Simulation summary

According to r2SCAN on HSE06 geometries, the (Al_B + Al_B) complex in h-boron nitride (at the measured lattice, charge +1, spin 1/2, about C2 symmetry, nucleus: N with 1 B at 1.41 Å and 2 Al at 1.80 Å, with the most spin) has a ¹⁴N quadrupole coupling constant e²qQ/h of 3.84 MHz and a net unpaired spin inside the atomic Voronoi polyhedron of 0.636 electrons.

According to HSE, Ir_Al in wurtzite aluminium nitride (charge +1, spin 1/2, about C1 symmetry, nucleus: N with 3 Al at 1.87 to 1.92 Å and 1 Ir at 1.97 Å, 1.97 Å from the atom with the most spin) (remark: the sign means little, as η is near 1) has a ¹⁴N quadrupole coupling constant e²qQ/h of 1.70 MHz and an asymmetry parameter η of 0.95.

At the r2SCAN on HSE06 geometries level, the (N_P + O_P) complex in zinc-blende indium monophosphide (F-43m, no. 216) (charge 0, spin 1/2, about Cs symmetry, nucleus: N with 4 In at 2.23 to 2.25 Å, part of the defect, 2.25 Å from the atom with the most spin) shows a ¹⁴N quadrupole coupling constant e²qQ/h of -0.28 MHz and a net unpaired spin inside the atomic Voronoi polyhedron of 0.094 electrons.

According to r2SCAN on HSE06 geometries, the (Al_La + N_O) complex in A-type lanthanum(III) oxide (charge +2, spin 1/2, on the O site with 4 La at a mean 2.39 Å, about C1 symmetry, nucleus: N with 1 O at 1.37 Å, 1 Al at 1.94 Å and 2 La at 2.65 to 2.88 Å, part of the defect and with the most spin) has a ¹⁴N quadrupole coupling constant e²qQ/h of -6.18 MHz and a net unpaired spin inside the atomic Voronoi polyhedron of 0.667 electrons.

According to r2SCAN on HSE06 geometries, Hg on Ga's site in wurtzite GaN (P63mc) (charge +1, spin 1, about Cs symmetry, nucleus: N with 3 Ga at 1.91 to 1.95 Å and 1 Hg at 2.12 Å, 3.57 Å from the atom with the most spin, mean of 2 alike) has a ¹⁴N quadrupole coupling constant e²qQ/h of 1.12 MHz and a net unpaired spin inside the atomic Voronoi polyhedron of 0.143 electrons.

According to r2SCAN on HSE06 geometries, Pd_Si in β-trisilicon tetranitride (P63/m, no. 176) (charge 0, spin 1, about C1 symmetry, nucleus: N with 2 Si at 1.68 to 1.69 Å and 1 Pd at 2.05 Å, 2.05 Å from the atom with the most spin) (remark: the ground state is unsure) has a ¹⁴N quadrupole coupling constant e²qQ/h of -2.33 MHz and a net unpaired spin inside the atomic Voronoi polyhedron of 0.298 electrons.

At the r2SCAN on HSE06 geometries level, Co_Si in Si2N2O (disilicon dinitride oxide) (Cmc21, no. 36) (charge 0, spin 5/2, about C1 symmetry, nucleus: N with 2 Si at 1.72 Å and 1 Co at 1.81 Å, 1.81 Å from the atom with the most spin) shows a ¹⁴N quadrupole coupling constant e²qQ/h of -0.37 MHz and a net unpaired spin inside the atomic Voronoi polyhedron of 0.444 electrons.

According to r2SCAN on HSE06 geometries, the (F_O + N_O) complex in zircon-type hafnium(IV) silicate (charge -1, spin 1/2, about Cs symmetry, nucleus: N with 1 Si at 1.63 Å and 2 Hf at 2.06 to 2.08 Å, part of the defect, 1.63 Å from the atom with the most spin) (remark: this charge is never the stable one) has a ¹⁴N quadrupole coupling constant e²qQ/h of 0.47 MHz and a net unpaired spin inside the atomic Voronoi polyhedron of 0.065 electrons.